BiTeBr (space group P3m1, #156); vdW-DF-cx; theoretical density 6.73 g/cm3; vs measured: density 6.65 g/cm³
Li2MgC2O6 (space group R-3, #148); HSE06 hybrid DFT; calculated lowest direct bandgap 7.34 eV
CrO5S (space group C2/c, #15); constrained RPA (on PBEsol's bands without spin); on-site Coulomb repulsion U in the frontier d bands from constrained RPA 3.4 eV; constrained-RPA Hund's rule coupling in the frontier d manifold 0.39 eV; cRPA U/W ratio of the frontier d bands 1.30; ratio of the intersite electron-transfer energy cost to the hopping-induced orbital broadening 0.99
Rh4Ru2Ti2B (space group Imm2, #44); r2SCAN meta-GGA; modulus of rigidity 131 GPa; elastic modulus 337 GPa
WRb2O4 (space group C2/m, #12); G0W0@r2SCAN; calculated direct–fundamental quasiparticle gap difference (G₀W₀, electron–hole interaction neglected) 0.17 eV
Ga7Dy2Ge5 (space group P1, #1); DFT (PBEsol); ΔH_f -0.24 eV/atom
BiAu2La (space group P63/mmc, #194); r2SCAN meta-GGA; cell volume per atom 25.4 A^3/atom
MnLaPO (space group P4/nmm, #129); r2SCAN+rVV10; cell volume per atom 17.9 A^3/atom
Sr2NiOsO6 (space group I4/m); r2SCAN meta-GGA; maximum on-site magnetic moment 1.71 μB; magnetic polarization J 0.39 T; abs(P(E_F)) 100 %; min(E_non-FM) − E_FM 12 meV per magnetic atom
YMnCu (space group Imma); r2SCAN meta-GGA; maximum on-site magnetic moment 3.82 μB; magnetic polarization J 0.00 T; abs(P(E_F)) 0.0 %; min(E_non-FM) − E_FM -114.7 meV per magnetic atom
Li5Al3V2O10 (space group P1); r2SCAN+U; magnetic moment 0.00 μB per atom
NaFe2As2 (space group Pm); r2SCAN meta-GGA; magnetic moment 0.00 μB per atom